According to PET-MAD-S 1.6 (machine-learned potential), HfMoSn intermetallic (I4/mmm, no. 139) (remark: without LO-TO splitting) has a top zone-centre optical mode of 202 cm-1.

According to r2SCAN meta-GGA, the cesium lithium iridium chloride Cs₂LiIrCl₆ (Fm3̄m, no. 225) has a ΔHf of -1.64 eV/atom.

At the HSE06 hybrid DFT level, the zinc cadmium mercury sulfide ZnCd₂HgS₄ (P4̄2m, no. 111) shows a calculated electronic band gap of 1.78 eV.

According to HSE06 hybrid DFT, AlBN₂ (P4̄m2, no. 115) has a calculated electronic band gap of 3.93 eV.

According to r2SCAN meta-GGA, the thallium tin magnesium telluride Tl₂SnMg₂Te₄ (C2/m, no. 12) has a ΔHf of -0.61 eV/atom.

At the r2SCAN meta-GGA level, NiRhLa₂B₂N₂ (P4̄m2, no. 115) shows a ΔHf of -1.16 eV/atom.

At the DD-RSH-CAM+SOC level, Ga4Al4TeSe7 (P3m1) (-1% uniaxial strain along [11-20]) shows a calculated lowest direct band-gap energy E_dir of 1.869 eV.

According to Stillinger-Weber (force field), CdHg3SeTe3 (R3m) has a softest optical mode frequency at q = 0 (negative if unstable) of 54.86 cm-1.